CaIr2Zr2 [I4/mmm] by the Boltzmann equation for a metal (on r2SCAN's electron-phonon coupling, with PBEsol's spin-orbit correction) => mean free path of electrons at 300 K in r2SCAN, with any correction for spin-orbit coupling 6.1 nm, phonon-limited resistivity at 300 K 34.96 μΩ cm, resistivity at 300 K of a square wire 8 nm wide in r2SCAN, with any correction for spin-orbit coupling 34.0 μΩ cm, Drude lifetime of the electrons at 300 K in r2SCAN, with any correction for spin-orbit coupling 12.3 fs, ratio of the highest to the lowest resistivity by direction in r2SCAN, with any correction for spin-orbit coupling 2.03, phonon-limited resistivity at 300 K along the best direction in r2SCAN, with any correction for spin-orbit coupling 23.15 μΩ cm
Sc3AsSe2 [Immm] by phonons alone in r2SCAN, at 300 K => mean free path of electrons at 300 K in r2SCAN, with any correction for spin-orbit coupling 5.8 nm, phonon-limited resistivity at 300 K in r2SCAN, with any correction for spin-orbit coupling 24.89 μΩ cm
TiW3 [Fm-3m] by the Boltzmann equation for a metal (on r2SCAN's electron-phonon coupling, with PBEsol's spin-orbit correction) => mean free path of electrons at 300 K in r2SCAN, with any correction for spin-orbit coupling 8.7 nm, phonon-limited resistivity at 300 K in r2SCAN, with any correction for spin-orbit coupling 8.33 μΩ cm, resistivity at 300 K of a square wire 8 nm wide in r2SCAN, with any correction for spin-orbit coupling 17.3 μΩ cm, Drude lifetime of the electrons at 300 K in r2SCAN, with any correction for spin-orbit coupling 11.4 fs, ratio of the highest to the lowest resistivity by direction in r2SCAN, with any correction for spin-orbit coupling 1.00, phonon-limited resistivity at 300 K along the best direction in r2SCAN, with any correction for spin-orbit coupling 8.33 μΩ cm
TiP-type AsZr by phonons alone in r2SCAN, at 300 K => mean free path of electrons at 300 K in r2SCAN, with any correction for spin-orbit coupling 7.7 nm, phonon-limited resistivity at 300 K in r2SCAN, with any correction for spin-orbit coupling 36.77 μΩ cm
Au2Ga2Sr [P4/nmm] by the Boltzmann equation for a metal (on r2SCAN's electron-phonon coupling, with PBEsol's spin-orbit correction) => mean free path of electrons at 300 K in r2SCAN, with any correction for spin-orbit coupling 4.4 nm, phonon-limited resistivity at 300 K in r2SCAN, with any correction for spin-orbit coupling 36.31 μΩ cm, resistivity at 300 K of a square wire 8 nm wide in r2SCAN, with any correction for spin-orbit coupling 39.6 μΩ cm, Drude lifetime of the electrons at 300 K 5.74 fs, ratio of the highest to the lowest resistivity by direction in r2SCAN, with any correction for spin-orbit coupling 2.88, phonon-limited resistivity at 300 K along the best direction in r2SCAN, with any correction for spin-orbit coupling 28.41 μΩ cm
Pt2Rh5 [I4/mmm] by the Boltzmann equation for a metal (on r2SCAN's electron-phonon coupling, with PBEsol's spin-orbit correction) => mean free path of electrons at 300 K in r2SCAN, with any correction for spin-orbit coupling 5.0 nm, phonon-limited resistivity at 300 K in r2SCAN, with any correction for spin-orbit coupling 10.93 μΩ cm, resistivity at 300 K of a square wire 8 nm wide in r2SCAN, with any correction for spin-orbit coupling 13.2 μΩ cm, Drude lifetime of the electrons at 300 K in r2SCAN, with any correction for spin-orbit coupling 9.0 fs, ratio of the highest to the lowest resistivity by direction 1.50, phonon-limited resistivity at 300 K along the best direction 9.72 μΩ cm
Hf2IrNZr [Cmcm] by the Boltzmann equation for a metal (on r2SCAN's electron-phonon coupling, with PBEsol's spin-orbit correction) => mean free path of electrons at 300 K in r2SCAN, with any correction for spin-orbit coupling 4.9 nm, phonon-limited resistivity at 300 K 47.49 μΩ cm, resistivity at 300 K of a square wire 8 nm wide in r2SCAN, with any correction for spin-orbit coupling 42.3 μΩ cm, Drude lifetime of the electrons at 300 K in r2SCAN, with any correction for spin-orbit coupling 11.0 fs, ratio of the highest to the lowest resistivity by direction in r2SCAN, with any correction for spin-orbit coupling 2.63, phonon-limited resistivity at 300 K along the best direction in r2SCAN, with any correction for spin-orbit coupling 30.98 μΩ cm
GaSn3Zr5 [P63/mcm] by the Boltzmann equation for a metal (on r2SCAN's electron-phonon coupling, with PBEsol's spin-orbit correction) => mean free path of electrons at 300 K in r2SCAN, with any correction for spin-orbit coupling 3.6 nm, phonon-limited resistivity at 300 K in r2SCAN, with any correction for spin-orbit coupling 68.90 μΩ cm, resistivity at 300 K of a square wire 8 nm wide in r2SCAN, with any correction for spin-orbit coupling 44.0 μΩ cm, Drude lifetime of the electrons at 300 K 9.6 fs, ratio of the highest to the lowest resistivity by direction in r2SCAN, with any correction for spin-orbit coupling 3.34, phonon-limited resistivity at 300 K along the best direction in r2SCAN, with any correction for spin-orbit coupling 36.73 μΩ cm
CMo2 [P-31m] by phonons alone in r2SCAN, at 300 K => mean free path of electrons at 300 K in r2SCAN, with any correction for spin-orbit coupling 2.2 nm, phonon-limited resistivity at 300 K in r2SCAN, with any correction for spin-orbit coupling 48.68 μΩ cm
Mg3Ag [P63/mmc] by phonons alone in r2SCAN, at 300 K => mean free path of electrons at 300 K in r2SCAN, with any correction for spin-orbit coupling 26.0 nm, phonon-limited resistivity at 300 K in r2SCAN, with any correction for spin-orbit coupling 4.52 μΩ cm
HfN3Sc2 [P-3m1] by the Boltzmann equation for a metal (on r2SCAN's electron-phonon coupling, with PBEsol's spin-orbit correction) => mean free path of electrons at 300 K in r2SCAN, with any correction for spin-orbit coupling 11.7 nm, phonon-limited resistivity at 300 K 13.26 μΩ cm, resistivity at 300 K of a square wire 8 nm wide in r2SCAN, with any correction for spin-orbit coupling 28.8 μΩ cm, Drude lifetime of the electrons at 300 K in r2SCAN, with any correction for spin-orbit coupling 12.9 fs, ratio of the highest to the lowest resistivity by direction in r2SCAN, with any correction for spin-orbit coupling 1.38, phonon-limited resistivity at 300 K along the best direction in r2SCAN, with any correction for spin-orbit coupling 12.04 μΩ cm
GeLu5S5 [C2/m] by the Boltzmann equation for a metal (on r2SCAN's electron-phonon coupling, with PBEsol's spin-orbit correction) => mean free path of electrons at 300 K in r2SCAN, with any correction for spin-orbit coupling 13.4 nm, phonon-limited resistivity at 300 K in r2SCAN, with any correction for spin-orbit coupling 26.52 μΩ cm, resistivity at 300 K of a square wire 8 nm wide in r2SCAN, with any correction for spin-orbit coupling 44.2 μΩ cm, Drude lifetime of the electrons at 300 K in r2SCAN, with any correction for spin-orbit coupling 18.6 fs, ratio of the highest to the lowest resistivity by direction in r2SCAN, with any correction for spin-orbit coupling 1.37, phonon-limited resistivity at 300 K along the best direction in r2SCAN, with any correction for spin-orbit coupling 22.65 μΩ cm